Computed values

[r2SCAN+rVV10] clean W(110) surface, reaction Mo(cht)(CO)3 → Mo(cht)(CO)2* + CO* (Mo(cht)(CO)3 = tricarbonyl(cycloheptatriene)molybdenum) at a full inhibitor layer of butylphosphonic acid (bound by BuPO3H2 → PC4H10O3* + ½ H2; 5.4 per nm²), supercell area of 1.48 nm² (remark: not checked against measurements; a structure isn't fully relaxed; from a constrained structure, not a true saddle): apparent activation energy relative to the separated reactants = 8.02 eV, activation barrier from the adsorbed state = 8.68 eV, ETS(inhibited) − ETS(uninhibited), each at its best site = 14.09 eV
[rev-vdW-DF2//r2SCAN+rVV10] Ru(0001)-(2×2)-O (0.25 ML, hcp sites), MoCl5 adsorbed on a full inhibitor layer of (dimethylamino)trimethylsilane (bound by SiMe3(NMe2) → SiC3H9* + C2H6N*; 1.1 per nm²), less one molecule per cell,, supercell area of 1.76 nm² (remark: not checked against measurements): molecular adsorption energy, E(surface + molecule) − E(surface) − E(molecule) = -3.92 eV
[r2SCAN+rVV10] clean TiN(100), reaction Ru(cymene)(chd) → Ru(cymene)* + chd* (Ru(cymene)(chd) = (1,3-cyclohexadiene)(p-cymene)ruthenium) at a full inhibitor layer of acetylacetone (enol) (bound by Hacac → C5H7O2* + ½ H2; 3.4 per nm²), less one molecule per cell,, supercell area of 1.78 nm² (remark: not checked against measurements; from a constrained structure, not a true saddle; its electronic state is in doubt): activation barrier from the adsorbed state = 4.88 eV
[r2SCAN+rVV10] amorphous HfO2 surface bearing 6.7 OH groups per nm², reaction O-[C4H12NSi]* + MoCl5 → O-MoCl4* + [C4H12NSi]Cl at a full inhibitor layer of bis(dimethylamino)dimethylsilane (bound by SiMe2(NMe2)2 + H* → SiC4H12N* + C2H7N; 1.7 per nm²), less one molecule per cell,, supercell area of 1.19 nm² (remark: one patch of a glass that a learned potential made): reacting Si···Cl separation at the transition state = 2.32 Å, reacting Mo···O separation at the transition state = 1.86 Å, reacting Si···O separation at the transition state = 1.90 Å, reacting Mo···Cl separation at the transition state = 2.53 Å
[transition-state theory on HSE06-D3(BJ)//r2SCAN+rVV10] amorphous SiO2 surface bearing 4.1 OH groups per nm², tetrakis(dimethylamido)molybdenum adsorbed on a full inhibitor layer of bis(dimethylamino)dimethylsilane (bound by SiMe2(NMe2)2 + H* → SiC4H12N* + C2H7N; 2.1 per nm²), cell footprint 1.45 nm², gas pressure set to 10 Pa (remark: not checked against measurements; one patch of a glass that a learned potential made; the slab has a lower form; with estimated vibrations): log10(θ) at adsorption-desorption equilibrium for the intact molecule, 250 °C, reactions ignored = -9.1
[transition-state theory on optB88-vdW//r2SCAN+rVV10] clean Cu(111) surface, reaction HfCp(NMe2)3 → Hf(C5H5)(NMe2)2* + NMe2* (HfCp(NMe2)3 = (cyclopentadienyl)tris(dimethylamido)hafnium) at a full inhibitor layer of octylphosphonic acid (bound by OctPO3H2 → PC8H18O3* + ½ H2; 5.4 per nm²), cell footprint 1.48 nm², gas pressure set to 10 Pa (remark: not checked against measurements; a structure isn't fully relaxed; a surface atom is drawn up, over an unknown barrier; from a constrained structure, not a true saddle; its electronic state is in doubt; the final products' energy is unknown; with estimated vibrations): base-10 logarithm of the per-site net rate in s⁻¹ at 150 °C, assuming no competing reactions = -43.9, base-10 logarithm of the per-site net rate in s⁻¹ at 250 °C, assuming no competing reactions = -36.6, base-10 logarithm of the per-site net rate in s⁻¹ at 350 °C, assuming no competing reactions = -31.6